Computed values

Task: estimate the GW (G0W0@PBE) result for zinc-blende AlAs (No. 216) (+1.5% uniaxial strain parallel to [001]).
Answer: calculated E_gap 1.99 eV
As measured, unstrained AlAs (F-43m) has a band gap of 2.16 eV (approximate).

Q: What does GGA-PBEsol give for cubic HfO₂?
A: The calculated E_gap is 3.65 eV.
In the lab, HfO2 (monoclinic, P21/c) shows a band gap of 5.8 eV.

Q: What does HSE give for AgTe (No. 194)?
A: The calculated E_gap is 0.00 eV.
When AgTe (orthorhombic, Pnma) is measured, the band gap is 0.73 eV.

Task: estimate the HSE06@PBE result for YAl₃O₆ (No. 12).
Answer: calculated E_gap 6.09 eV

Task: estimate the HSE06@PBE result for TeF₄ (No. 19) (under +1.5% shear between [001] and [010]).
Answer: calculated E_gap 5.17 eV

Q: What does GGA-PBEsol give for Co₃InN (No. 221) (non-spin-polarized)?
A: The calculated E_gap is 0.00 eV.

Task: estimate the GW (G0W0@LDA) result for RbBr₂I (No. 123).
Answer: calculated E_gap 2.40 eV

Task: estimate the DFT-LDA result for Co2PF (R-3m) (at 2 GPa).
Answer: calculated E_gap 0.00 eV

Q: What does GW (G0W0@LDA) give for Cs2PdC2 (P-3m1) (at 2 GPa)?
A: The calculated E_gap is 2.47 eV.

Task: estimate the GGA-PBE result for Pt₆GaBi (No. 123).
Answer: calculated E_gap 0.00 eV

Q: What does HSE06@PBE give for W2SSe3 (C2/m) (+1.5% shear strain between [010] and [100])?
A: The calculated E_gap is 1.36 eV.

Task: estimate the GGA-PBEsol result for SrYGaO4 (I4mm).
Answer: calculated E_gap 3.70 eV

Q: What does GW (G0W0@PBE) give for cinnabar (HgS) (-1% equibiaxial strain in (0001))?
A: The calculated E_gap is 1.84 eV.
Experiment gives unstrained HgS (α (cinnabar, hexagonal), P3121) a band gap of 2.0 eV.

Task: estimate the r2SCAN+D3(BJ) result for SC16 GaAs (Pa-3) (-3% biaxial strain in the (111) plane).
Answer: calculated E_gap 0.00 eV
Experimentally, unstrained GaAs (zincblende, F-43m) has a band gap of 1.43 eV.

Task: estimate the PBE0 result for Zn₄Se₃Te (No. 25).
Answer: calculated E_gap 2.42 eV

Q: What does PW91 give for Sb₄Se₃Te₃ (No. 12) (at a pressure of 6 GPa)?
A: The calculated E_gap is 0.00 eV.
Experiment gives Sb2Se1.5Te1.5 (alloy) at ambient pressure an optical gap of 0.09 eV (optical properties).

Task: estimate the HSEsol result for Zn₃S₂Te (No. 119) (-4.5% equibiaxial strain in (001)).
Answer: calculated E_gap 1.54 eV

Q: What does HSE06@PBE give for perovskite CsCdF₃ (-2% equibiaxial strain in (001))?
A: The calculated E_gap is 5.22 eV.

Q: What does TPSS give for PtPdSi₂ (No. 31) ((001) in-plane biaxial strain of -3%, no out-of-plane cell relaxation)?
A: The calculated E_gap is 0.00 eV.

Q: What does PBE0@PBE give for CdZnSn₂O₆ (No. 146) (under +4.5% shear between [112̄0] and [0001])?
A: The calculated E_gap is 3.38 eV.

Task: estimate the AM05 result for InAlPAs (R3m) (-1.5% biaxial strain in the (0001) plane).
Answer: calculated E_gap 0.74 eV

Q: What does GGA-PBE give for KGdMo₂O₆ (No. 123)?
A: The calculated E_gap is 0.00 eV.

Task: estimate the WC result for V2PAsS6 (Cm).
Answer: calculated E_gap 0.00 eV

Task: estimate the HSE06@PBE result for SnO₂ (No. 154).
Answer: calculated E_gap 3.29 eV
Experiment gives SnO2 (phase not stated) a band gap of 3.6 eV (bulk, approximate).